Q: What does HSE06-D3(BJ)//r2SCAN+rVV10 give for the reaction MoF6 → MoF5* + F* on amino-functionalized HfO<sub>2</sub>(001) (monoclinic phase, μ-NH<sub>2</sub> coverage 3.8/nm², μ-OH coverage 3.8/nm²) (A = 1.06 nm² per cell) (remark: r2SCAN+rVV10 missed its lab check on barriers; other bonds change too; the slab has a lower form)?
A: The transition-state energy (relative to the separated reactants) is -1.08 eV.

Task: estimate the transition-state theory on r2SCAN+rVV10 result for H2 adsorbed on amorphous SiO<sub>2</sub> with 4.1 OH·nm⁻² following the surface reaction O-H* + Ru(cymene)(chd) → O-Ru(cymene)(chd·H)* (1.45 nm² supercell, gas pressure 10 Pa) (remark: not checked against measurements; one patch of a glass that a learned potential made; the precursor's own reaction is doubtful; the slab has a lower form).
Answer: log10 of the equilibrium fractional coverage by the intact molecule, ignoring reactions (250 °C) -6.4

Task: estimate the transition-state theory on r2SCAN+rVV10 result for HfCl4 adsorbed on a full inhibitor layer of methanesulfonic acid (bound by MeSO3H → CH3SO3* + ½ H2; 6.1 per nm²), less one molecule per cell, on clean W(110) surface (A = 1.48 nm² per cell) (remark: not checked against measurements; with estimated vibrations).
Answer: log10 of the prefactor of molecular desorption in s⁻¹ (250 °C) 18.3

Q: What does rev-vdW-DF2//r2SCAN+rVV10 give for Mo(CO)6 adsorbed on a full inhibitor layer of hexafluoroacetylacetone (enol) (bound by Hhfac → C5HO2F6* + ½ H2; 2.8 per nm²), less one molecule per cell, on bare TiN(100) surface (A = 1.78 nm² per cell) (remark: not checked against measurements; its electronic state is in doubt)?
A: The molecular adsorption energy (negative if bound) is -0.11 eV.

Q: What does transition-state theory on r2SCAN+rVV10 give for the reaction Ru(tmm)(CO)3 → Ru(tmm)(CO)2* + CO* (Ru(tmm)(CO)3 = tricarbonyl(trimethylenemethane)ruthenium) at a full inhibitor layer of acetone (bound by acetone → C3H5O* + ½ H2; 4.4 per nm²), less one molecule per cell, on clean Ru(0001) surface (1.57 nm² supercell, gas pressure 10 Pa) (remark: not checked against measurements; a lower path may exist; from a constrained structure, not a true saddle; the inhibitors move aside, over an unknown barrier; the rate leaves out the wait in a deeper state, so may be far too fast; the top may be a constrained point on the way into the layer; with estimated vibrations)?
A: The log10 of the prefactor of the reaction from the adsorbed state in s⁻¹ (250 °C) is 12.8 and the log10 of the rate constant of the reaction from the adsorbed state in s⁻¹ (250 °C) is 7.4.